Relaxed structures from a DFT study of interstitial Be at the perfect screw dislocation in Si (Fd-3m)

They can include metastable forms and reference structures, such as a clean host or a free molecule. Learned potentials proposed many of the starting structures, and made any amorphous part.

The defect in the dipole's cell (BeSi576), relaxed in r2SCAN:
577
Lattice="20.3435 -18.8596 1.9249 19.8426 18.8596 -1.9245 0 0 15.3992" pbc="T T T"
Si 28.899 9.789 -0.891
Si 13.282 8.958 -0.703
Si 26.656 9.069 -0.697
Si 13.277 6.604 -0.632
Si 15.506 9.753 -0.569
Si 15.511 12.105 -0.555
Si 24.407 13.013 -0.562
Si 17.759 5.869 -0.461
Si 24.444 5.92 -0.496
Si 19.968 9.035 -0.492
Si 22.188 9.844 -0.521
Si 22.185 12.202 -0.484
Si 17.725 12.92 -0.464
Si 19.976 6.678 -0.44
Si 17.713 15.274 -0.351
Si 22.259 2.761 -0.268
Si 17.784 3.515 -0.315
Si 24.482 3.565 -0.349
Si 19.921 16.096 -0.314
Si 19.864 18.447 -0.079
Si 15.735 0.357 -0.027
Si 39.085 0.373 -0.034
Si 13.571 -0.46 0.051
Si 5.599 0.444 0.073
Si 28.816 0.538 0.301
Si 5.488 2.787 0.345
Si 34.621 3.435 0.27
Si 24.651 -3.508 0.391
Si 13.505 -2.82 0.364
Si 32.498 2.45 0.437
Si 26.874 -2.701 0.526
Si 7.719 3.507 0.599
Si 11.306 -6.028 0.735
Si 11.319 -3.708 0.652
Si 7.709 5.881 0.696
Si 29.141 -6.681 0.824
Si 9.924 6.648 1.044
Si 30.028 6.594 0.979
Si 9.923 9.011 0.961
Si 30.032 8.981 0.992
Si 9.058 -6.701 1.079
Si 31.359 -5.923 1.155
Si 31.362 -3.554 1.229
Si 27.756 6.003 1.238
Si 12.159 9.752 1.178
Si 12.203 2.673 1.347
Si 27.822 3.691 1.347
Si 14.407 5.839 1.341
Si 25.539 9.852 1.265
Si 25.542 12.217 1.312
Si 33.627 -2.925 1.435
Si 6.761 -2.656 1.382
Si 16.63 6.637 1.438
Si 23.318 6.705 1.429
Si 16.625 8.992 1.38
Si 23.313 9.063 1.387
Si 18.844 9.799 1.43
Si 14.392 12.871 1.36
Si 4.544 -3.484 1.498
Si 14.423 3.481 1.492
Si 21.1 5.897 1.492
Si 18.839 12.153 1.461
Si 21.056 12.963 1.462
Si 10.287 -0.551 1.602
Si 33.568 -0.612 1.613
Si 18.909 2.726 1.64
Si 25.612 2.788 1.589
Si 21.117 3.54 1.625
Si 21.032 15.317 1.589
Si 35.739 0.32 1.835
Si 23.349 -0.386 1.927
Si 2.207 0.413 1.888
Si 12.407 0.35 1.883
Si 18.989 0.376 1.907
Si 25.52 0.428 1.856
Si 16.782 -0.441 1.956
Si 6.678 -0.333 2.022
Si 19.183 -16.134 2.135
Si 21.385 -15.311 2.176
Si 21.284 -3.546 2.209
Si 16.832 -2.794 2.188
Si 35.714 2.673 2.162
Si 21.346 -12.957 2.324
Si 19.088 -6.71 2.339
Si 21.307 -5.901 2.347
Si 14.619 -3.6 2.294
Si 23.496 -2.729 2.254
Si 4.367 3.575 2.272
Si 16.869 -12.239 2.377
Si 23.564 -12.152 2.401
Si 16.87 -9.878 2.43
Si 23.564 -9.794 2.435
Si 19.092 -9.068 2.381
Si 14.629 -5.956 2.427
Si 14.647 -13.065 2.472
Si 25.79 -6.632 2.507
Si 10.155 -2.772 2.516
Si 12.41 -9.106 2.645
Si 25.784 -8.988 2.571
Si 12.414 -6.754 2.646
Si 28.041 -3.499 2.567
Be 32.213 2.371 2.625
Si 8.815 2.867 2.648
Si 28.027 -5.867 2.688
Si 28.807 0.581 2.829
Si 8.713 0.562 2.927
Si 28.876 9.854 2.932
Si 7.929 -5.855 3.049
Si 11.058 5.845 3.037
Si 31.115 5.931 2.96
Si 32.508 -6.758 3.085
Si 7.944 -3.489 3.157
Si 30.258 -2.785 3.171
Si 11.062 3.48 3.179
Si 13.282 6.629 3.225
Si 26.643 6.73 3.208
Si 13.276 8.99 3.154
Si 26.65 9.086 3.175
Si 28.76 2.865 3.329
Si 15.505 9.767 3.289
Si 22.189 9.835 3.323
Si 15.502 12.12 3.308
Si 24.408 13 3.272
Si 34.739 -3.645 3.383
Si 17.755 5.859 3.386
Si 24.425 5.931 3.357
Si 19.973 6.67 3.404
Si 19.969 9.026 3.355
Si 22.188 12.192 3.361
Si 17.719 12.929 3.391
Si 36.939 -2.807 3.511
Si 3.397 -2.719 3.477
Si 15.563 2.691 3.473
Si 17.778 3.503 3.528
Si 24.432 3.575 3.478
Si 17.701 15.285 3.509
Si 19.911 16.099 3.545
Si 32.557 0.204 3.585
Si 22.228 2.76 3.57
Si 36.898 -0.452 3.727
Si 26.776 -0.338 3.735
Si 3.246 -0.379 3.807
Si 15.608 0.349 3.83
Si 22.292 0.41 3.836
Si 39.1 0.371 3.8
Si 30.863 3.753 3.843
Si 19.84 18.449 3.803
Si 13.382 -0.464 3.931
Si 20.103 -0.412 3.86
Si 5.41 0.438 3.891
Si 22.505 -16.097 4.08
Si 18.071 -15.362 4.101
Si 17.952 -3.579 4.127
Si 20.164 -2.764 4.104
Si 30.408 -0.563 4.07
Si 34.568 3.438 4.138
Si 24.642 -3.49 4.24
Si 13.492 -2.808 4.211
Si 5.476 2.796 4.199
Si 18.003 -13.006 4.274
Si 24.688 -12.932 4.327
Si 20.223 -12.189 4.262
Si 20.219 -9.831 4.306
Si 22.442 -9.023 4.346
Si 15.752 -6.739 4.339
Si 22.439 -6.664 4.296
Si 17.971 -5.935 4.258
Si 15.75 -9.099 4.374
Si 24.662 -5.853 4.389
Si 26.865 -2.668 4.356
Si 13.521 -12.267 4.471
Si 26.91 -12.152 4.499
Si 13.528 -9.904 4.524
Si 26.91 -9.797 4.512
Si 11.259 -3.526 4.463
Si 7.661 3.684 4.487
Si 11.263 -5.899 4.566
Si 7.67 6.003 4.562
Si 29.147 -6.686 4.678
Si 29.139 -9.045 4.755
Si 32.561 2.299 4.796
Si 29.946 6.83 4.84
Si 9.929 9.024 4.811
Si 29.972 9.149 4.848
Si 9.041 -6.649 4.915
Si 9.922 6.665 4.888
Si 31.399 -6.021 4.992
Si 31.416 -3.699 5.049
Si 27.76 5.923 5.107
Si 12.158 9.775 5.053
Si 25.521 9.883 5.116
Si 6.774 -2.692 5.2
Si 12.216 2.644 5.224
Si 14.409 5.825 5.188
Si 16.63 8.985 5.226
Si 23.307 9.066 5.239
Si 25.527 12.234 5.168
Si 14.38 12.914 5.218
Si 4.554 -3.503 5.333
Si 33.618 -2.839 5.285
Si 14.434 3.463 5.345
Si 27.613 3.543 5.26
Si 21.089 5.901 5.343
Si 16.632 6.628 5.287
Si 23.303 6.71 5.283
Si 18.85 9.796 5.278
Si 18.847 12.153 5.306
Si 21.067 12.965 5.308
Si 8.696 0.531 5.447
Si 21.048 15.321 5.432
Si 33.677 -0.475 5.548
Si 18.903 2.728 5.488
Si 25.441 2.782 5.459
Si 21.11 3.546 5.476
Si 6.576 -0.369 5.724
Si 18.971 0.377 5.733
Si 25.675 0.44 5.679
Si 35.839 0.351 5.695
Si 16.781 -0.44 5.758
Si 23.455 -0.384 5.769
Si 2.202 0.411 5.79
Si 12.304 0.32 5.877
Si 19.189 -16.138 5.995
Si 21.392 -15.32 6.028
Si 16.828 -2.79 6.027
Si 35.705 2.696 6.034
Si 14.617 -3.595 6.137
Si 21.287 -3.542 6.062
Si 23.503 -2.726 6.113
Si 4.363 3.573 6.13
Si 21.355 -12.964 6.173
Si 16.865 -12.245 6.23
Si 19.09 -9.067 6.232
Si 19.088 -6.709 6.192
Si 21.309 -5.898 6.198
Si 14.634 -13.058 6.342
Si 23.573 -12.156 6.25
Si 16.867 -9.88 6.281
Si 23.566 -9.8 6.284
Si 14.632 -5.948 6.266
Si 25.793 -9.015 6.414
Si 12.407 -6.72 6.445
Si 25.79 -6.651 6.35
Si 28.02 -3.491 6.394
Si 8.827 2.754 6.353
Si 30.877 3.726 6.395
Si 12.394 -9.074 6.467
Si 28.015 -5.862 6.532
Si 10.166 -2.883 6.51
Si 30.368 -0.535 6.584
Si 31.071 6.038 6.696
Si 10.27 -0.577 6.782
Si 28.856 9.885 6.827
Si 7.912 -5.851 6.913
Si 30.27 -2.85 6.886
Si 11.042 5.842 6.879
Si 32.501 -6.729 6.979
Si 7.916 -3.489 7.037
Si 11.034 3.475 7.001
Si 26.619 6.754 7.023
Si 13.284 8.96 6.994
Si 26.634 9.102 7.011
Si 13.279 6.605 7.067
Si 15.506 9.761 7.128
Si 15.508 12.118 7.139
Si 24.411 13.012 7.137
Si 34.708 -3.586 7.242
Si 28.791 2.817 7.153
Si 17.763 5.864 7.239
Si 24.412 5.935 7.209
Si 19.973 9.032 7.208
Si 22.192 9.842 7.179
Si 22.19 12.2 7.216
Si 17.725 12.925 7.233
Si 3.421 -2.723 7.317
Si 15.582 2.699 7.333
Si 19.978 6.676 7.262
Si 17.71 15.28 7.346
Si 36.922 -2.79 7.372
Si 32.413 0.399 7.374
Si 22.19 2.761 7.44
Si 17.791 3.512 7.385
Si 24.377 3.581 7.375
Si 19.921 16.096 7.384
Si 36.868 -0.44 7.626
Si 22.283 0.407 7.647
Si 19.863 18.448 7.615
Si 13.574 -0.455 7.75
Si 3.381 -0.379 7.662
Si 20.079 -0.412 7.69
Si 26.672 -0.358 7.719
Si 15.739 0.358 7.673
Si 39.062 0.378 7.673
Si 5.604 0.441 7.771
Si 22.496 -16.096 7.946
Si 18.067 -15.348 7.952
Si 17.944 -3.571 7.974
Si 20.155 -2.762 7.951
Si 28.796 0.558 7.968
Si 32.224 2.724 8.039
Si 5.495 2.785 8.045
Si 34.49 3.482 7.988
Si 18.016 -12.996 8.12
Si 20.232 -12.184 8.105
Si 22.439 -6.667 8.145
Si 17.966 -5.926 8.106
Si 24.649 -3.505 8.092
Si 13.507 -2.813 8.063
Si 24.69 -12.932 8.187
Si 20.222 -9.829 8.153
Si 15.748 -9.082 8.219
Si 22.443 -9.023 8.193
Si 15.746 -6.726 8.187
Si 24.662 -5.864 8.235
Si 26.871 -2.69 8.229
Si 13.502 -12.214 8.313
Si 7.724 3.508 8.298
Si 26.905 -12.13 8.397
Si 13.518 -9.853 8.362
Si 26.908 -9.779 8.389
Si 11.303 -6.013 8.436
Si 11.321 -3.696 8.352
Si 7.711 5.882 8.395
Si 29.145 -6.67 8.523
Si 29.144 -9.035 8.606
Si 9.926 6.65 8.742
Si 29.975 6.76 8.683
Si 9.925 9.014 8.658
Si 29.999 9.099 8.697
Si 9.039 -6.633 8.788
Si 31.359 -5.894 8.853
Si 31.352 -3.515 8.931
Si 27.734 6.036 8.935
Si 12.16 9.758 8.872
Si 12.207 2.674 9.047
Si 27.69 3.717 9.036
Si 14.409 5.838 9.04
Si 25.532 9.865 8.981
Si 25.539 12.227 9.022
Si 14.383 12.904 9.04
Si 6.767 -2.663 9.082
Si 16.633 6.634 9.135
Si 23.31 6.713 9.143
Si 16.628 8.988 9.071
Si 23.309 9.069 9.096
Si 18.847 9.798 9.128
Si 4.549 -3.485 9.197
Si 33.576 -2.768 9.151
Si 14.428 3.481 9.192
Si 21.095 5.899 9.201
Si 18.842 12.153 9.156
Si 21.059 12.962 9.16
Si 10.29 -0.549 9.303
Si 25.525 2.801 9.283
Si 21.036 15.315 9.284
Si 33.451 -0.405 9.376
Si 18.901 2.727 9.355
Si 21.103 3.543 9.352
Si 35.691 0.36 9.546
Si 23.337 -0.386 9.627
Si 2.207 0.412 9.583
Si 12.41 0.351 9.584
Si 18.99 0.377 9.611
Si 25.5 0.437 9.557
Si 16.784 -0.438 9.658
Si 6.683 -0.338 9.719
Si 19.165 -16.13 9.854
Si 21.374 -15.311 9.884
Si 21.281 -3.546 9.908
Si 16.834 -2.79 9.888
Si 35.621 2.705 9.88
Si 21.347 -12.956 10.024
Si 19.089 -6.706 10.037
Si 21.307 -5.899 10.046
Si 14.622 -3.592 9.993
Si 23.492 -2.728 9.954
Si 4.372 3.573 9.97
Si 16.877 -12.223 10.067
Si 23.565 -12.152 10.1
Si 16.872 -9.865 10.124
Si 23.564 -9.794 10.134
Si 19.095 -9.062 10.078
Si 14.633 -5.945 10.126
Si 14.65 -13.022 10.166
Si 25.79 -6.632 10.206
Si 10.156 -2.768 10.221
Si 31.137 3.512 10.228
Si 12.407 -9.081 10.346
Si 25.784 -8.987 10.27
Si 12.417 -6.735 10.345
Si 28.041 -3.498 10.268
Si 8.817 2.867 10.347
Si 28.027 -5.866 10.388
Si 28.807 0.572 10.502
Si 31.141 5.866 10.475
Si 8.715 0.563 10.627
Si 11.058 5.846 10.736
Si 28.88 9.857 10.676
Si 32.507 -6.749 10.775
Si 7.926 -5.84 10.777
Si 28.907 2.877 10.825
Si 13.276 8.991 10.848
Si 7.944 -3.478 10.873
Si 30.252 -2.773 10.885
Si 11.063 3.48 10.878
Si 13.282 6.629 10.922
Si 26.648 6.733 10.918
Si 26.651 9.089 10.886
Si 15.506 9.765 10.973
Si 22.187 9.837 11.032
Si 15.504 12.117 10.978
Si 24.405 13.002 10.982
Si 34.721 -3.6 11.054
Si 17.755 5.859 11.089
Si 24.43 5.934 11.067
Si 19.973 6.671 11.112
Si 19.967 9.027 11.058
Si 22.185 12.193 11.065
Si 17.719 12.93 11.082
Si 36.933 -2.792 11.201
Si 3.401 -2.721 11.175
Si 15.562 2.692 11.18
Si 17.776 3.504 11.24
Si 24.442 3.58 11.211
Si 17.703 15.287 11.194
Si 19.913 16.1 11.236
Si 22.237 2.763 11.292
Si 36.894 -0.437 11.409
Si 26.778 -0.338 11.419
Si 3.249 -0.381 11.501
Si 15.609 0.35 11.533
Si 22.296 0.411 11.544
Si 32.502 0.358 11.463
Si 39.098 0.378 11.487
Si 19.846 18.451 11.488
Si 13.383 -0.464 11.633
Si 20.106 -0.409 11.565
Si 5.413 0.434 11.589
Si 22.51 -16.097 11.776
Si 18.011 -15.349 11.794
Si 17.954 -3.576 11.827
Si 20.166 -2.761 11.805
Si 30.39 -0.554 11.802
Si 24.641 -3.491 11.939
Si 13.493 -2.808 11.913
Si 5.48 2.792 11.897
Si 34.516 3.478 11.893
Si 18.002 -12.993 11.968
Si 24.688 -12.934 12.027
Si 20.224 -12.185 11.958
Si 20.218 -9.828 12.004
Si 22.441 -9.022 12.045
Si 15.756 -6.732 12.037
Si 22.439 -6.663 11.995
Si 17.974 -5.93 11.958
Si 13.531 -12.243 12.149
Si 15.755 -9.089 12.069
Si 24.662 -5.854 12.088
Si 26.861 -2.669 12.051
Si 32.291 2.675 12.063
Si 26.91 -12.153 12.198
Si 13.536 -9.89 12.217
Si 26.91 -9.799 12.21
Si 11.261 -3.526 12.167
Si 7.662 3.683 12.186
Si 11.265 -5.899 12.273
Si 7.668 6.001 12.262
Si 29.146 -6.692 12.376
Si 29.139 -9.049 12.454
Si 30.027 6.638 12.488
Si 9.927 9.019 12.51
Si 30.021 9.007 12.523
Si 9.045 -6.645 12.645
Si 9.92 6.662 12.587
Si 31.4 -6.031 12.689
Si 31.416 -3.712 12.746
Si 27.804 5.884 12.784
Si 12.157 9.765 12.751
Si 25.526 9.877 12.827
Si 6.773 -2.693 12.912
Si 12.211 2.643 12.925
Si 27.83 3.51 12.893
Si 14.405 5.826 12.888
Si 16.625 8.989 12.92
Si 23.309 9.065 12.946
Si 25.527 12.23 12.875
Si 14.396 12.867 12.901
Si 4.552 -3.501 13.038
Si 33.622 -2.864 12.988
Si 14.428 3.464 13.046
Si 21.096 5.901 13.049
Si 16.628 6.632 12.985
Si 23.312 6.707 12.992
Si 18.845 9.799 12.977
Si 18.843 12.156 13.002
Si 21.061 12.968 13.008
Si 8.694 0.529 13.147
Si 25.596 2.783 13.123
Si 21.043 15.325 13.13
Si 33.719 -0.522 13.23
Si 18.911 2.729 13.198
Si 21.123 3.546 13.193
Si 6.574 -0.369 13.429
Si 35.863 0.342 13.39
Si 18.973 0.377 13.437
Si 25.703 0.437 13.374
Si 16.782 -0.442 13.461
Si 23.474 -0.378 13.47
Si 2.206 0.411 13.482
Si 12.302 0.319 13.578
Si 19.181 -16.13 13.666
Si 21.388 -15.317 13.712
Si 16.827 -2.792 13.729
Si 35.741 2.689 13.701
Si 14.617 -3.602 13.839
Si 21.293 -3.536 13.762
Si 23.51 -2.721 13.812
Si 4.362 3.572 13.823
Si 21.352 -12.962 13.87
Si 16.879 -12.22 13.923
Si 23.571 -12.158 13.949
Si 19.097 -9.057 13.932
Si 19.093 -6.701 13.892
Si 21.314 -5.892 13.898
Si 14.657 -13.026 14.028
Si 16.875 -9.863 13.979
Si 23.564 -9.802 13.983
Si 25.786 -6.658 14.049
Si 14.632 -5.957 13.968
Si 25.791 -9.02 14.113
Si 12.408 -6.738 14.147
Si 28.015 -3.509 14.089
Si 8.824 2.752 14.054
Si 12.405 -9.096 14.167
Si 28.011 -5.875 14.23
Si 10.165 -2.886 14.213
Si 31.179 3.427 14.21
Si 30.382 -0.586 14.327
Si 31.153 5.804 14.352
Si 10.268 -0.58 14.482
Si 7.916 -5.86 14.633
Si 30.267 -2.893 14.59
Si 11.04 5.841 14.579
Si 32.504 -6.742 14.675
Si 11.029 3.474 14.702
Si 26.659 6.719 14.709
Si 7.916 -3.494 14.75
Si 28.955 2.767 14.846
Si 34.741 -3.653 14.909
Si 3.416 -2.72 15.018
Si 15.576 2.698 15.032
Si 36.936 -2.807 15.064
Si 32.501 0.209 15.087
Si 36.903 -0.456 15.309
Si 22.298 0.407 15.346
Si 3.377 -0.376 15.362
Si 20.088 -0.41 15.39
Si 26.692 -0.372 15.417
Si 22.495 -16.095 15.632
Si 18.087 -15.345 15.627
Si 17.946 -3.572 15.674
Si 20.158 -2.76 15.651
Si 18.012 -12.994 15.817
Si 20.229 -12.184 15.806
Si 22.439 -6.668 15.845
Si 17.966 -5.929 15.807
Si 24.687 -12.933 15.886
Si 20.222 -9.829 15.854
Si 15.75 -9.093 15.923
Si 22.443 -9.024 15.893
Si 15.746 -6.735 15.889
Si 24.662 -5.867 15.935
Si 13.524 -12.245 16.007
Si 26.902 -12.134 16.097
Si 13.522 -9.879 16.068
Si 26.905 -9.784 16.088
Si 29.141 -9.043 16.306
